quartz (O₂Si) (No. 154), complex formed by N at the O position and Li in an interstitial position, charge 0, atom: Li with 1 N at 1.93 Å, 3 O at 2.00 to 2.02 Å and 2 Si at 2.52 to 2.60 Å, part of the defect by PBEsol ΔSCF on r²SCAN geometries (remark: such values missed their lab check, which had only other elements) → Li 1s core-level shift with respect to the lithium interstitial in the +1 charge state -1.93 eV
bare Ru(0001), reaction Ru(chd)(CO)3 → Ru(chd)(CO)2* + CO* (Ru(chd)(CO)3 = tricarbonyl(1,3-cyclohexadiene)ruthenium), 1.01 nm² cell by rev-vdW-DF2//r²SCAN+rVV10 (remark: not checked against measurements) → adsorbed-product state energy with respect to the isolated reactants (with annealing of the surface) -4.15 eV
LaH(NH₂)⁺ formation from gas-phase LaH₂(NH₂) (e⁻ + LaH₂(NH₂) → LaH(NH₂)⁺ + H + 2e⁻) by r²SCAN-D4//ωB97X-D3(BJ) (remark: not checked against measurements) → 0 K thermochemical limit for the reaction 8.04 eV
Sn(NMe2)4 adsorbed on bare amorphous InGaZnO4, molecular adsorption, coverage 0.86 nm⁻² by r²SCAN+rVV10 (remark: one small patch, and a learned potential made the glass) → substrate deformation energy E_def,sub 1.64 eV, adsorbate strain energy (distortion/interaction analysis) 3.23 eV, interaction energy (E_int) of the distorted fragments, adsorbate and surface -8.88 eV, nonlocal vdW term of the adsorption energy -1.09 eV
fluorinated (1̄11) facet of m-ZrO₂ carrying 18.0 F per square nanometre, reaction Zr* + 4 F* + 4 Ga(NMe2)3(g) → Zr vacancy + Zr(NMe2)4(g) + 4 GaF(NMe2)2(g) at a top Zr atom (originally bonded to already come out onto the surface, 6.4 Å from its site, and has 6 F), reconstructed surface, 1.33 nm² cell by rev-vdW-DF2//r²SCAN+rVV10 (remark: r2SCAN+rVV10 missed its lab check on which materials etch; the surface has many rebuilt forms, and lower ones may exist; the surface is metastable, as it has a lower form) → ΔE_rxn per atom removed (overall reaction) 3.95 eV
zinc blende CSi, Ni at the Si position, spin magnetic moments of 1 and 2 μB in charge states +1 and 0, respectively by r2SCAN → generalised configuration coordinate offset ΔQ between the +1 and 0 charge states 1.16 amu^½ Å, max. atomic displacement, +1/0 0.08 Å
wurtzite GaN with Zn on 8.33% of the cation sites and Si on 8.33% of the cation sites, (0001) film at -2% biaxial strain, one quasi-random Ga40Zn4Si4N48 cell by PBEsol (remark: the same calculation in HSE06 missed its lab check) → calculated electronic band gap (counting any defect levels) 1.56 eV
clean Si(001) 2×1, reaction AsH3(g) → AsH2* + H* (dissociative adsorption; AsH2 goes to the Ga atom and H to the Si atom) at the two atoms of one dimer (bare Si and bare Ga), A = 2.36 nm² per surface cell by r²SCAN+rVV10 (remark: this method missed its lab check on barriers; a lower path may exist) → transition state energy with respect to the isolated reactants 0.03 eV, E_a,rev 1.76 eV